Simulation summary

Gd2S3-type Y<sub>2</sub>O<sub>3</sub>
functional: r2SCAN meta-GGA
static relative permittivity: 24.6
lab value: Y2O3 (cubic, Ia-3): static permittivity = 15

hexagonal La<sub>2</sub>Si<sub>3</sub>O<sub>9</sub> (P6<sub>3</sub>/m)
functional: HSE06 hybrid DFT
static relative permittivity: 9.0

orthorhombic Ca<sub>23</sub>ZnSn<sub>4</sub>O<sub>32</sub> (Cmmm)
functional: r2SCANh
static relative permittivity: 18.4

LaYO2(O2) (Cm)
functional: r2SCAN meta-GGA
static relative permittivity: 14.3

triclinic SrMgHf<sub>7</sub>O<sub>16</sub> (P1)
functional: PBE0
static relative permittivity: 17.9

monoclinic Ga<sub>4</sub>TiO<sub>8</sub> (C2/m)
functional: r2SCAN meta-GGA
static relative permittivity: 37.1

Cs2Te4O9 (I-42d)
functional: r2SCAN meta-GGA
static relative permittivity: 31.5

tetragonal ZnGa<sub>2</sub>SnP<sub>4</sub> (I-42m)
functional: r2SCAN meta-GGA
static relative permittivity: 12.1